| Formula | Case | Theory | Remark | Core-level O 1s binding energy (from the vacuum level of the adsorbate-free surface, calibrated to one measured line) [eV] | Core-level O 1s binding-energy shift (relative to the substrate's own line) [eV] |
|---|---|---|---|---|---|
| α-cristobalite SiO2(101) surface with 4.9 single silanol groups per nm² | O atom (in C6H15O6Si; bonded to C and Si; accepting an H bond from O; one of 3 alike) of the adsorbed product of the step O-Si(OEt)3* + O3 → O-Si(OEt)2(OCHMe-OOOH)* (earlier: Si(OEt)4 binds at O-H and loses OEt as EtOH), adsorbed at a surface density of 0.61 × 10¹⁴ per cm² | PBEsol ΔSCF on r2SCAN+rVV10 geometries | its lab check passed, but had no case like this; the product may have lower forms | 538.48 | 0.54 |
| hydroxyl-terminated alpha-Al2O3(0001) with 5.1 terminal and 5.1 bridging OH groups per square nanometer | surface O atom (bonded to 2 H and Al; donating an H bond to O; 0.3 Å below the adsorbate-free surface's top heavy atom) beside intact adsorbed MeOH, adsorbed at a surface density of 0.73 × 10¹⁴ per cm² | PBEsol ΔSCF on r2SCAN+rVV10 geometries | a bond of the surface opens | 539.57 | 3.06 |
| hydroxylated (-111) facet of m-HfO2 bearing 2.3 terminal and 2.3 bridging OH groups plus 2.3 adsorbed H2O per nm² | surface O atom (bonded to H and Hf, and to Zn of the adsorbate; 0.2 Å below the adsorbate-free surface's top heavy atom) beside the adsorbed product of the step O-H* + ZnEt2 → O-ZnEt* + C2H6, adsorbed at a surface density of 0.76 × 10¹⁴ per cm² | PBEsol ΔSCF on r2SCAN+rVV10 geometries | its lab check passed, but had no case like this; the product may have lower forms | 536.32 | 1.44 |